formula, case, theory, remark, enthalpy at 298 K relative to the separated reactants [kJ/mol]
product complex of the gas-phase protolysis Ir(acac)(CO)2 + CH3SH → Ir(CH3S)(CO)2 + Hacac, "singlet; Hacac: acetylacetone (enol), acac: acetylacetonate", ωB97M-V//ωB97X-D3(BJ), not checked against measurements, -6.5
intermediate species in the vapor-phase oxidative addition RuH2(PF3)3 + SiH4 → RuH3(SiH3)(PF3)3, "singlet state, after bond formation but before bond cleavage", PW6B95-D3(BJ)//ωB97X-D3(BJ), not checked against measurements, -115.5
the product complex of the gas-phase ligand exchange ScBr3 + TiCl4 → ScBr2Cl + TiBrCl3, singlet, PW6B95-D3(BJ)//ωB97X-D3(BJ), not checked against measurements, -83.7
pre-reactive complex for gas-phase ligand exchange between Pt(CH3)Cl(CO)2 and Al(CH3)3 to form Pt(CH3)2(CO)2 and Al(CH3)2Cl, 2S+1 = 1, PW6B95-D3(BJ)//ωB97X-D3(BJ), not checked against measurements, -55.5
product-complex minimum on the gas-phase potential energy surface for Si(OCH3)3(CH2CH2CH3) + SiCl(OSiH3)3 → SiCl(OCH3)2(CH2CH2CH3) + Si(OCH3)(OSiH3)3, singlet; second reactant: a molecular model of a chloride; surface modeled: silica, r²SCAN-D4//ωB97X-D3(BJ), not checked against measurements, -43.9
reactant complex of the gas-phase reaction Mo((CH3)3CN)2(N(CH3)2)2 + SiH3OH → Mo((CH3)3CNH)((CH3)3CN)(N(CH3)2)2(OSiH3), "singlet; second reactant: a molecular model of a lone silanol, in its smallest model; surface modeled: silica", PBE0-D3(BJ)//ωB97X-D3(BJ), not checked against measurements, -38.8
intermediate of the gas-phase ligand exchange Zr(N(CH3)2)4 + BH3 → ZrH(N(CH3)2)3 + BH2N(CH3)2, "singlet state, after bond formation but before bond cleavage", PW6B95-D3(BJ)//ωB97X-D3(BJ), not checked against measurements, -221.6
post-reactive complex in the gas-phase reaction of GeCl2(NH2)2 with NH3 to give GeCl(NH2)3 and HCl, 2S+1 = 1, PW6B95-D3(BJ)//ωB97X-D3(BJ), not checked against measurements, 27.4
reactant complex of the gas-phase reaction Mo(cyclo[CH2CHCHCHCHCHCH])(CO)2 + Si(NH2)(OSiH3)3 → MoH(NHSi(OSiH3)3)(cyclo[CH2CHCHCHCHCHCH])(CO)2, singlet; second reactant: a molecular model of an amino group on oxide; surface modeled: silicon oxynitride, PBE0-D3(BJ)//ωB97X-D3(BJ), not checked against measurements, -122.6
reactant complex of the gas-phase insertion Ni(tmeda)Cl2 + SiF2 → Ni(SiClF2)(tmeda)Cl, triplet; tmeda: tetramethylethylenediamine, PW6B95-D3(BJ)//ωB97X-D3(BJ), not checked against measurements, -94.4
product complex of the gas-phase silylation Sc(acac)3 + SiH4 → Sc(SiH3)(acac)2 + Hacac, "singlet; Hacac: acetylacetone (enol), acac: acetylacetonate", PBE0-D3(BJ)//ωB97X-D3(BJ), not checked against measurements, 160.8
reactant complex of the gas-phase protolysis Ru(acac)2(CO)2 + HCl → Ru(acac)Cl(CO)2 + Hacac, "singlet; Hacac: acetylacetone (enol), acac: acetylacetonate", PW6B95-D3(BJ)//ωB97X-D3(BJ), not checked against measurements, -30.4
intermediate complex in the ligand exchange TaI5 + TiCl4 → TaClI4 + TiCl3I in the gas phase, "singlet state, after bond formation but before bond cleavage", PBE0-D3(BJ)//ωB97X-D3(BJ), not checked against measurements, -34.0
the reactant complex of the gas-phase protolysis YCl3 + HI → YCl2I + HCl, singlet, PBE0-D3(BJ)//ωB97X-D3(BJ), not checked against measurements, -54.2
intermediate of the gas-phase ligand exchange Co(tmeda)Cl2 + AlH(CH3)2 → CoH(tmeda)Cl + Al(CH3)2Cl, "quartet, with both the old and the new bonds; tmeda: tetramethylethylenediamine", r²SCAN-D4//ωB97X-D3(BJ), not checked against measurements, -123.2
the reactant complex of the gas-phase oxidative addition Ir(EtCp)(CO) + CH3CH2I → Ir(C2H5)(EtCp)I(CO), triplet, r²SCAN-D4//ωB97X-D3(BJ), not checked against measurements; strong spin-orbit coupling is left out, -17.9